We ran transition-state theory on HSE06-D3(BJ)//r2SCAN+rVV10 on the reaction O-H* + B2H6 → O-B2H5* + H2 on amorphous HfO$_{2}$ surface bearing 6.7 OH groups per nm² (cell footprint 1.19 nm², gas pressure set to 10 Pa) (remark: r2SCAN+rVV10 missed its lab check on sticking probabilities; a lower path may exist; one patch of a glass that a learned potential made; other bonds change too) and found that its log10 of the net rate per site in s⁻¹, ignoring competing reactions (150 °C) is -2.2, its log10 of the net rate per site in s⁻¹, ignoring competing reactions (250 °C) is -1.7, its log10 of the net rate per site in s⁻¹, ignoring competing reactions (350 °C) is -1.4 and its log10 of the net rate per site in s⁻¹, ignoring competing reactions (450 °C) is -1.2. We ran transition-state theory on HSE06-D3(BJ)//r2SCAN+rVV10 on the reaction [C8H17O3P]H* + HfCl4 → [C8H17O3P]HfCl3* + HCl at a full inhibitor layer of octylphosphonic acid (bound by OctPO3H2 + OH* → PC8H18O3* + H2O; 4.1 per nm²), less one molecule per cell, on amorphous SiO$_{2}$ surface bearing 4.1 OH groups per nm² (cell footprint 1.45 nm², gas pressure set to 10 Pa) (remark: not checked against measurements; a higher saddle may lie on the way; from a constrained structure, not a true saddle; one patch of a glass that a learned potential made; the products lie above the transition state; the reference layer relaxed to a lower form; the separated products may be too high; the slab has a lower form; with estimated vibrations) and found that its log10 of the net rate per site in s⁻¹, ignoring competing reactions (150 °C) is 2.4, its log10 of the net rate per site in s⁻¹, ignoring competing reactions (250 °C) is 1.9 and its log10 of the net rate per site in s⁻¹, ignoring competing reactions (350 °C) is 1.6. When the reaction C2H5S* → C2H4 + SH* at a full inhibitor layer of diethyl sulfide (bound by Et2S → C2H5S* + C2H5*; 2.5 per nm²) on bare Ru(0001) slab (1.57 nm² supercell) is calculated with transition-state theory on r2SCAN+rVV10 (remark: this method missed its lab check on layers' densities and losses; the loss may only thin the layer; the reference surface relaxed to a lower form; with estimated vibrations), the log10 of the net rate per site in s⁻¹, ignoring competing reactions (150 °C) is -4.4, the log10 of the net rate per site in s⁻¹, ignoring competing reactions (250 °C) is -1.0, the log10 of the net rate per site in s⁻¹, ignoring competing reactions (350 °C) is 1.3 and the log10 of the net rate per site in s⁻¹, ignoring competing reactions (450 °C) is 3.0. When the reaction Mo(C6H6)2 → C12H11Mo* + H* (by C-H scission) at a full inhibitor layer of butanethiol (bound by BuSH → C4H9S* + ½ H2; 6.1 per nm²), less one molecule per cell, on bare W(110) (1.48 nm² cell, gas at 10 Pa) is calculated with transition-state theory on optB88-vdW//r2SCAN+rVV10 (remark: not checked against measurements; a structure isn't fully relaxed; assumes that the H is carried off; from a constrained structure, not a true saddle; the inhibitors move aside, over an unknown barrier; the reference layer relaxed to a lower form; the top may be a constrained point on the way into the layer; with estimated vibrations), the log10 of the net rate per site in s⁻¹, ignoring competing reactions (150 °C) is -16.1, the log10 of the net rate per site in s⁻¹, ignoring competing reactions (250 °C) is -13.1 and the log10 of the net rate per site in s⁻¹, ignoring competing reactions (350 °C) is -11.1. When the reaction [C4H9S]* + InMe3 → Me* + [C4H9S]InMe2 (InMe3 = trimethylindium) at a full inhibitor layer of butanethiol (bound by BuSH → C4H9S* + ½ H2; 5.6 per nm²), less one molecule per cell, on TiN(100) (clean surface) (cell footprint 1.78 nm², gas pressure set to 10 Pa) is calculated with transition-state theory on rev-vdW-DF2//r2SCAN+rVV10 (remark: not checked against measurements; from a constrained structure, not a true saddle; in the adsorbed product the ligand only bridges to the surface; its electronic state is in doubt; the products lie above the transition state; the reference layer relaxed to a lower form; the separated products may be too high; the top may be a constrained point on the way into the layer; with estimated vibrations), the log10 of the net rate per site in s⁻¹, ignoring competing reactions (150 °C) is -8.6, the log10 of the net rate per site in s⁻¹, ignoring competing reactions (250 °C) is -5.8 and the log10 of the net rate per site in s⁻¹, ignoring competing reactions (350 °C) is -4.1. We ran transition-state theory on r2SCAN+rVV10 on the reaction RuO4 → RuO3* + O* at a full inhibitor layer of butyl(dimethylamino)dimethylsilane (bound by SiMe2(nBu)(NMe2) → SiC8H20N* + ½ H2; 1.3 per nm²), less one molecule per cell, on bare Cu(111) slab (cell footprint 1.48 nm², gas pressure set to 10 Pa) (remark: not checked against measurements; the product can fall back, so it assumes a further step that takes 1 s; with estimated vibrations) and found that its log10 of the net rate per site in s⁻¹, ignoring competing reactions (150 °C) is -3.3, its log10 of the net rate per site in s⁻¹, ignoring competing reactions (250 °C) is -2.6 and its log10 of the net rate per site in s⁻¹, ignoring competing reactions (350 °C) is -2.0. We ran transition-state theory on optB88-vdW//r2SCAN+rVV10 on the reaction MoCl5 → MoCl4* + Cl* at a full inhibitor layer of aniline (bound by aniline → C6H6N* + ½ H2; 3.9 per nm²), less one molecule per cell, on Mo(110) surface covered by half a monolayer of oxygen on triply coordinated sites in a (2×1) pattern (cell footprint 1.82 nm², gas pressure set to 10 Pa) (remark: not checked against measurements; the adsorbed precursor is ionized, so this holds only at about one per cell; the product can fall back, so it assumes a further step that takes 1 s; with estimated vibrations) and found that its log10 of the net rate per site in s⁻¹, ignoring competing reactions (250 °C) is 1.4, its log10 of the net rate per site in s⁻¹, ignoring competing reactions (400 °C) is -2.0 and its log10 of the net rate per site in s⁻¹, ignoring competing reactions (550 °C) is -4.2.